Computed values

We ran HSE06 on a neutral Se-on-S antisite (site 1 of 6) in Cd4Zn3S6Se (R3m) (42-atom cell) and found that its computed widest gap near the Fermi level is 1.748 eV and its computed gap between filled and empty levels is 1.748 eV. When Zn3Al (P4/mmm) is calculated with PBEsol, the density of states within about 0.4 eV of the Fermi level is 0.310 states/eV per atom. When the (010) V3Se4 surface (No. 12) (t_film = 5.0 Å) is calculated with PBEsol (remark: not the ground state), the surface energy is 0.7 J/m². When Pb4Sn4S2TeSe5 (Pm) is calculated with HSE06, the computed band gap is 0.4 eV. When bismuth substituting for rhodium in L12 VRh3 (1-in-24 replacement) is calculated with MACE-MPA-0 (machine-learned potential), the substitution energy is 1.7 eV. When Nb3Se2 (No. 139) is calculated with LDA, the density of states within about 0.2 eV of the Fermi level is 0.417 states/eV per atom, the shear modulus (Hill average) is 48.13 GPa, the Young's modulus (Hill average) is 120.1 GPa, the elastic constant C11 is 300.5 GPa, the elastic constant C12 is 100.6 GPa and the elastic constant C13 is 20.52 GPa. We ran PET-OMat-S (machine-learned potential) on ScInS2 (No. 194) (remark: without LO-TO splitting) and found that its highest zone-center phonon frequency is 347 cm⁻¹. We ran r2SCAN+rVV10+SOC on silicon substituting for selenium (site 2 of 2) in NbSe2 (No. 194) (1-in-32 replacement) and found that its density of states within about 0.4 eV of the Fermi level is 0.546 states/eV per atom. When the (101) Sc4HfCu5 surface (No. 123) (t_film = 9.4 Å) is calculated with r2SCAN, the computed band gap is 0.0 eV. When the (110) LiCdBO3 surface (No. 2) (t_film = 4.4 Å) is calculated with HSE06, the computed band gap is 4.1 eV. We ran vdW-DF-C09 on Cd2Si2SbPAs2 (No. 5) and found that its hole mass (harmonic mean over directions) is 0.107 m_e. We ran PET-OMat-S (machine-learned potential) on the (010) surface of NaHgSe (C2/m) (10.7 Å film) and found that its surface energy is 0.2 J/m². When CaIrSn (No. 157) is calculated with r2SCAN, the density of states within about 0.4 eV of the Fermi level is 0.462 states/eV per atom. We ran HISS+SOC on the (100) SrAg4 surface (No. 139) (t_film = 8.6 Å) (remark: doubtful: it includes the strain energy of another functional's geometry) and found that its surface energy is 0.7 J/m². We ran HSE06 on the (001) rock salt SrPo surface (t_film = 13.5 Å) and found that its computed smallest direct gap is 2.427 eV. We ran r2SCAN on a (11-20) thin film of Zr2InN (approximately 10 Å thick, indexed in the ordered unit cell, with Al on the outermost In sites) and found that its work function is 3.2 eV.